InGaZnO4 (amorphous), O atom (bonded to 1 In and 3 Ga; 2.56 Å from the defect) at interstitial H (charge -1; as H on metal; nearest metals In at 1.8 Å, In at 1.8 Å, Ga at 2.7 Å, Ga at 3.1 Å and In at 3.2 Å) | HSE06 on r2SCAN geometries (remark: such values missed their lab check; a learned potential made the glass; usually not the lowest form at this charge) | ¹⁷O quadrupole coupling C_Q (eQV_zz/h) 1.97 MHz